Within DFT-r2SCAN, Nb<sub>5</sub>Ge in Cmmm is found to have a formation energy of -0.19 eV per atom.
Within PET-MAD-S 1.6 (machine-learned potential), Rb2SrSn2Se4 in C2/m is found to have a formation energy of -1.23 eV per atom.
Within DFT-HSE06, MnCo<sub>2</sub>Ga<sub>3</sub> in P4/mmm (remark: doubtful: it includes the strain energy of another functional's geometry) is found to have a formation energy of -0.04 eV per atom.
Within DFT-PBEsol, Cs<sub>3</sub>RbCa<sub>2</sub>H<sub>8</sub> in Amm2 is found to have a formation energy of -0.37 eV per atom.
Within DFT-PBEsol, Ga<sub>5</sub>N<sub>2</sub>PAs<sub>2</sub> in R3m is found to have a formation energy of -0.15 eV per atom.
Within N12, Y5Ga2Ge2 in Cm (remark: doubtful: it includes the strain energy of another functional's geometry) is found to have a formation energy of -0.76 eV per atom.
Within r²SCAN+D3(BJ), Ca4Ag3Bi in R-3m (remark: doubtful: it includes the strain energy of another functional's geometry) is found to have a formation energy of -0.48 eV per atom.
InGa2TeSSe in Cm was studied in r²SCAN+D3(BJ), where its formation energy equals -0.57 eV per atom.
Within PET-MAD-S 1.6 (machine-learned potential), Ca3Au9Sn2 in C2/m (remark: doubtful: it relaxed to a cell whose proportions differ from the given one's by over 8%) is found to have a formation energy of -0.51 eV per atom.
Within SOGGA, breyite (CaSiO<sub>3</sub>) in P-1 is found to have a formation energy of -3.05 eV per atom. Experiment gives it a formation enthalpy of -1630 kJ/mol (wollastonite, 298 K, derived from reaction equilibria, phase equilibrium experiments).
Within DFT-r2SCAN, YRu2Ge2 in I4/mmm is found to have a formation energy of -0.71 eV per atom.
Within DFT (LDA), AgSnInSe<sub>3</sub> in Cmcm (remark: doubtful: it includes the strain energy of another functional's geometry) is found to have a formation energy of -0.30 eV per atom.
Within PET-OMat-S (machine-learned potential), Ta<sub>5</sub>NbTe<sub>8</sub> in Pm is found to have a formation energy of -0.33 eV per atom.
Ba<sub>4</sub>Sr<sub>3</sub>Ca<sub>2</sub> in C2/m was studied in optB88-vdW (remark: doubtful: it includes the strain energy of another functional's geometry), where its formation energy equals 0.03 eV per atom.
PdGeSe4 in P2/m was studied in HSE06+D3(BJ) (remark: doubtful: it includes the strain energy of another functional's geometry), where its formation energy equals -0.20 eV per atom.
La<sub>5</sub>IrGa<sub>2</sub> in Pbam was studied in rev-vdW-DF2 (remark: doubtful: it includes the strain energy of another functional's geometry), where its formation energy equals -0.51 eV per atom.
Si<sub>6</sub>CGe<sub>5</sub> in C2 was studied in DFT-PBEsol, where its formation energy equals 0.10 eV per atom.
Within vdW-DF3-opt1, Ba<sub>2</sub>Zn in I4/mmm (remark: doubtful: it includes the strain energy of another functional's geometry) is found to have a formation energy of -0.16 eV per atom.
CaZnSbH in R3m was studied in MS2 (remark: doubtful: it includes the strain energy of another functional's geometry), where its formation energy equals -0.53 eV per atom.
Within PET-OMat-S (machine-learned potential), Nb<sub>2</sub>Fe in I4/mmm is found to have a formation energy of 0.03 eV per atom.
Within DFT-HSE06, Ga<sub>2</sub>Ti<sub>2</sub>O<sub>7</sub> in P2<sub>1</sub>/c is found to have a formation energy of -2.57 eV per atom.
Cs<sub>2</sub>Rb<sub>2</sub>Na<sub>4</sub>Se<sub>3</sub>S in I4mm was studied in DFT-PBEsol, where its formation energy equals -1.09 eV per atom.
Within DFT-r2SCAN, NbMnFeAl in F-43m (remark: doubtful: it includes the strain energy of another functional's geometry) is found to have a formation energy of -0.09 eV per atom.
V<sub>2</sub>Pt<sub>3</sub> in I4/mmm was studied in r²SCAN+SOC (remark: doubtful: it includes the strain energy of another functional's geometry), where its formation energy equals -0.58 eV per atom.